Simulation summary

An In atom (bonded to 5 O; to 6 O without the defect; 2.66 Å from the defect) at an O vacancy (charge +2; the missing O was bonded to 4 In; nearest metals In at 2.4 Å, In at 2.4 Å, In at 2.5 Å, In at 2.7 Å and Zn at 3.0 Å) in amorphous indium zinc oxide with an atomic In:Zn ratio of 1:2 was studied in LAK on r2SCAN geometries (remark: such values missed their lab check, which had only other elements; a learned potential made the glass; the structure isn't a minimum in HSE06), where its nuclear quadrupole interaction constant C_Q(¹¹⁵In) equals 250 MHz.

An In atom (bonded to 5 O at 2.01 to 2.27 Å) in amorphous 3:1:2 indium-gallium-zinc oxide (sample 5, generated by quenching, no defect introduced) was studied in r2SCAN (remark: such values missed their lab check, which had only other elements; a learned potential made the glass), where its nuclear quadrupole interaction constant C_Q(¹¹⁵In) equals -269 MHz and its ηQ equals 0.46.

An In atom (bonded to 5 O; 3.77 Å from the defect) at interstitial H (charge -1; as H on metal; nearest metals In at 1.8 Å, In at 1.9 Å, Zn at 2.8 Å, Zn at 3.0 Å and Zn at 3.3 Å) in amorphous InGaZnO4 of low density (5.24 g/cm³) was studied in r2SCAN (remark: such values missed their lab check, which had only other elements; a learned potential made the glass; usually not the lowest form at this charge; includes a lasting rearrangement of the glass), where its nuclear quadrupole interaction constant C_Q(¹¹⁵In) equals 262 MHz and its ηQ equals 0.55.

Within r2SCAN, an In atom (bonded to 6 O; 2.60 Å from the defect) at interstitial H (charge -1; as a hydroxyl; nearest metals In at 2.4 Å, In at 2.6 Å, In at 2.6 Å, Ga at 2.7 Å and In at 3.0 Å) in amorphous In-Ga-Zn oxide (In:Ga:Zn = 5:1:3) (remark: such values missed their lab check, which had only other elements; a learned potential made the glass; the structure isn't a minimum in HSE06; it may ionize in a larger cell; metals trap two of the electrons, and in HSE06 such forms are almost never as stable as charge +1) is found to have a nuclear quadrupole interaction constant C_Q(¹¹⁵In) of 199 MHz and a ηQ of 0.51.

An In atom (bonded to 6 O at 2.10 to 2.38 Å) in amorphous In2O3 (defect-free, quenched sample 4) was studied in LAK on r2SCAN geometries (remark: such values missed their lab check, which had only other elements; a learned potential made the glass; the sign means little, as η is near 1), where its nuclear quadrupole interaction constant C_Q(¹¹⁵In) equals -145 MHz.

Within HSE06 on r2SCAN geometries, an In atom (bonded to 6 O at 2.09 to 2.61 Å) in amorphous 2:1:1 indium-gallium-zinc oxide (sample 2, generated by quenching, no defect introduced) (remark: such values missed their lab check, which had only other elements; a learned potential made the glass) is found to have a nuclear quadrupole interaction constant C_Q(¹¹⁵In) of 166 MHz.

An In atom (bonded to 5 O; 2.55 Å from the defect) at interstitial H (charge -1; as a hydroxyl; nearest metals In at 2.5 Å, In at 2.6 Å, In at 2.8 Å, In at 2.8 Å and Zn at 3.4 Å) in amorphous In-Ga-Zn oxide (In:Ga:Zn = 10:1:1) was studied in r2SCAN (remark: such values missed their lab check, which had only other elements; a learned potential made the glass; it may ionize in a larger cell; metals trap two of the electrons, and in HSE06 such forms are almost never as stable as charge +1), where its nuclear quadrupole interaction constant C_Q(¹¹⁵In) equals 135 MHz and its ηQ equals 0.74.

An In atom (bonded to 6 O; 3.40 Å from the defect) at an O vacancy (charge +2; the missing O was bonded to 1 In and 2 Ga; nearest metals In at 2.2 Å, Ga at 2.2 Å, Ga at 2.3 Å, In at 3.4 Å and Zn at 3.4 Å) in amorphous 2:3:1 indium-gallium-zinc oxide was studied in r2SCAN (remark: such values missed their lab check, which had only other elements; a learned potential made the glass), where its nuclear quadrupole interaction constant C_Q(¹¹⁵In) equals -246 MHz and its ηQ equals 0.70.

An In atom (bonded to 6 O at 2.16 to 2.28 Å) in amorphous 2:1:2 indium-gallium-zinc oxide (sample 2, generated by quenching, no defect introduced) was studied in r2SCAN (remark: such values missed their lab check, which had only other elements; a learned potential made the glass), where its nuclear quadrupole interaction constant C_Q(¹¹⁵In) equals 129 MHz and its ηQ equals 0.20.

Within r2SCAN with semicore states, an In atom (bonded to 6 O at 2.11 to 2.50 Å) in amorphous indium gallium oxide with an atomic In:Ga ratio of 3:1 (sample 3, generated by quenching, no defect introduced) (remark: such values missed their lab check, which had only other elements; a learned potential made the glass) is found to have a nuclear quadrupole interaction constant C_Q(¹¹⁵In) of 246 MHz.

An In atom (bonded to 5 O at 2.08 to 2.31 Å) in amorphous 1:1:4 indium-gallium-zinc oxide (sample 2, generated by quenching, no defect introduced) was studied in LAK on r2SCAN geometries (remark: such values missed their lab check, which had only other elements; a learned potential made the glass), where its nuclear quadrupole interaction constant C_Q(¹¹⁵In) equals -208 MHz.

An In atom (neighbours O at 2.11, 2.14, 2.15, 2.19 and 2.23 Å; nearest metal Zn at 3.05 Å; 1.65 Å from the defect) at an O vacancy (charge +2; the missing O was bonded to 2 In and 2 Zn; nearest metals In at 1.6 Å, Zn at 2.8 Å, In at 2.8 Å, Zn at 3.2 Å and Zn at 3.2 Å) in amorphous In-Zn oxide (In:Zn = 1:3) was studied in HSE06 on r2SCAN geometries (remark: such values missed their lab check, which had only other elements; a learned potential made the glass; includes a lasting rearrangement of the glass), where its nuclear quadrupole interaction constant C_Q(¹¹⁵In) equals 257 MHz and its ηQ equals 0.58.

An In atom (bonded to 6 O; 3.16 Å from the defect) at an O vacancy holding two H (charge 0; as two H on metals; the missing O was bonded to 3 In; nearest metals In at 2.0 Å, In at 2.2 Å, In at 2.5 Å, Zn at 2.6 Å and In at 3.6 Å) in amorphous 3:1:1 indium-gallium-zinc oxide was studied in HSE06 on r2SCAN geometries (remark: such values missed their lab check, which had only other elements; a learned potential made the glass), where its nuclear quadrupole interaction constant C_Q(¹¹⁵In) equals 73 MHz.

An In atom (bonded to 5 O; 3.60 Å from the defect) at an O vacancy holding two H (charge +2; as one H on metal and a hydroxyl; the missing O was bonded to 4 In and 1 Zn; nearest metals Zn at 2.0 Å, In at 2.3 Å, In at 2.6 Å, In at 2.7 Å and In at 2.8 Å) in amorphous indium zinc oxide with an atomic In:Zn ratio of 5:1 was studied in LAK on r2SCAN geometries (remark: such values missed their lab check, which had only other elements; a learned potential made the glass), where its nuclear quadrupole interaction constant C_Q(¹¹⁵In) equals -255 MHz.

Within r2SCAN, an In atom (bonded to 5 O; 3.66 Å from the defect) at an O vacancy holding one H (charge +1; as H on metal; the missing O was bonded to 1 In and 3 Zn; nearest metals Zn at 1.7 Å, In at 2.2 Å, Zn at 2.4 Å, Zn at 2.5 Å and In at 3.3 Å) in amorphous indium zinc oxide with an atomic In:Zn ratio of 1:1 (remark: such values missed their lab check, which had only other elements; a learned potential made the glass) is found to have a nuclear quadrupole interaction constant C_Q(¹¹⁵In) of -112 MHz and a ηQ of 0.22.

Within LAK on r2SCAN geometries, an In atom (bonded to 6 O; 2.50 Å from the defect) at interstitial H (charge +1; as a hydroxyl; nearest metals Zn at 2.3 Å, In at 2.4 Å, In at 2.5 Å, Zn at 2.6 Å and In at 3.0 Å) in amorphous 5:1:6 indium-gallium-zinc oxide (remark: such values missed their lab check, which had only other elements; a learned potential made the glass) is found to have a nuclear quadrupole interaction constant C_Q(¹¹⁵In) of -94 MHz.

Within r2SCAN, an In atom (bonded to 5 O; 2.92 Å from the defect) at an O vacancy (charge 0; the missing O was bonded to 1 In and 2 Ga; nearest metals Ga at 1.7 Å, Ga at 1.7 Å, In at 2.5 Å, In at 2.9 Å and Ga at 3.2 Å) in amorphous indium gallium oxide with an atomic In:Ga ratio of 1:1 (remark: such values missed their lab check, which had only other elements; a learned potential made the glass) is found to have a nuclear quadrupole interaction constant C_Q(¹¹⁵In) of -216 MHz and a ηQ of 0.23.

An In atom (bonded to 6 O at 2.17 to 2.26 Å) in amorphous indium gallium oxide with an atomic In:Ga ratio of 1:2 (sample 2, generated by quenching, no defect introduced) was studied in HSE06 on r2SCAN geometries (remark: such values missed their lab check, which had only other elements; a learned potential made the glass), where its nuclear quadrupole interaction constant C_Q(¹¹⁵In) equals 147 MHz.

An In atom (bonded to 6 O; 3.96 Å from the defect) at interstitial H (charge +1; as a hydroxyl; nearest metals In at 2.6 Å, Zn at 2.6 Å, In at 2.7 Å, In at 3.1 Å and In at 3.2 Å) in amorphous indium zinc oxide with an atomic In:Zn ratio of 2:1 was studied in LAK on r2SCAN geometries (remark: such values missed their lab check, which had only other elements; a learned potential made the glass; includes a lasting rearrangement of the glass), where its nuclear quadrupole interaction constant C_Q(¹¹⁵In) equals -239 MHz.

Within r2SCAN, an In atom (bonded to 6 O; 3.04 Å from the defect) at interstitial H (charge +1; as a hydroxyl; nearest metals Zn at 2.3 Å, In at 2.4 Å, Ga at 2.5 Å, Zn at 2.7 Å and In at 3.0 Å) in amorphous 4:2:3 indium-gallium-zinc oxide (remark: such values missed their lab check, which had only other elements; a learned potential made the glass; includes a lasting rearrangement of the glass) is found to have a nuclear quadrupole interaction constant C_Q(¹¹⁵In) of -210 MHz and a ηQ of 0.54.

Within LAK on r2SCAN geometries, an In atom (bonded to 5 O and 1 H; to 5 O without the defect; 2.23 Å from the defect) at an O vacancy holding one H (charge -1; as H on metal; the missing O was bonded to 4 In; nearest metals In at 1.8 Å, In at 2.0 Å, In at 2.6 Å, In at 2.8 Å and In at 3.4 Å) in amorphous In-Ga-Zn oxide (In:Ga:Zn = 4:1:1) (remark: such values missed their lab check, which had only other elements; a learned potential made the glass; it may ionize in a larger cell; metals trap two of the electrons, and in HSE06 such forms are almost never as stable as charge +1) is found to have a nuclear quadrupole interaction constant C_Q(¹¹⁵In) of -207 MHz.

An In atom (bonded to 6 O at 2.09 to 2.43 Å) in amorphous 2:2:1 indium-gallium-zinc oxide (sample 1, generated by quenching, no defect introduced) was studied in HSE06 on r2SCAN geometries (remark: such values missed their lab check, which had only other elements; a learned potential made the glass; the sign means little, as η is near 1), where its nuclear quadrupole interaction constant C_Q(¹¹⁵In) equals -175 MHz.

An In atom (bonded to 6 O at 2.09 to 2.25 Å) in amorphous 2:1:3 indium-gallium-zinc oxide (sample 1, generated by quenching, no defect introduced) was studied in r2SCAN (remark: such values missed their lab check, which had only other elements; a learned potential made the glass), where its nuclear quadrupole interaction constant C_Q(¹¹⁵In) equals -144 MHz and its ηQ equals 0.35.

Within r2SCAN, an In atom (with a share of the trapped electrons; neighbours O at 2.16, 2.21 and 2.46 Å; nearest metal Ga at 3.00 Å; 1.43 Å from the defect) at an O vacancy (charge 0; the missing O was bonded to 3 In and 1 Ga; nearest metals In at 1.4 Å, Ga at 2.1 Å, In at 2.3 Å, In at 2.6 Å and Zn at 3.3 Å) in amorphous 3:2:1 indium-gallium-zinc oxide (remark: such values missed their lab check, which had only other elements; a learned potential made the glass; it may ionize in a larger cell; the sign means little, as η is near 1) is found to have a nuclear quadrupole interaction constant C_Q(¹¹⁵In) of 273 MHz and a ηQ of 0.94.